Task: estimate the LAK on r²SCAN geometries result for an In atom (neighbours O at 2.02, 2.04, 2.10, 2.17 and 2.39 Å; nearest metal Zn at 2.95 Å; 4.6 Å from the defect) at interstitial H (charge 0; as H on metal; nearest metals In at 1.8 Å, Ga at 3.0 Å, Ga at 3.6 Å, Zn at 3.6 Å and Zn at 4.3 Å) in low-density a-InGaZnO₄ (ρ = 4.75 g/cm³) (remark: a learned potential made the glass; the structure isn't a minimum in HSE06; this form is never the stable one in HSE06).
Answer: local s spin magnetization inside the PAW sphere -0.003 electrons, α minus β p-electron population in the atom's PAW sphere 0.001 electrons and d spin density integrated over the atom's PAW sphere 0.003 electrons